Calculated properties

Task: estimate the HSE06 on r2SCAN geometries result for an O atom (bonded to 2 Ga and 1 Zn; 3.00 Å from the defect) at an O vacancy holding two H (charge +2; as one H on metal and a hydroxyl; the missing O was bonded to 1 In, 1 Ga and 1 Zn; nearest metals Ga at 1.8 Å, In at 2.1 Å, Zn at 2.6 Å, Ga at 3.1 Å and Zn at 3.8 Å) in a-InGaZnO4 at a low density of 4.75 g/cm³ (remark: such values missed their lab check; a learned potential made the glass).
Answer: ¹⁷O C_Q 5.59 MHz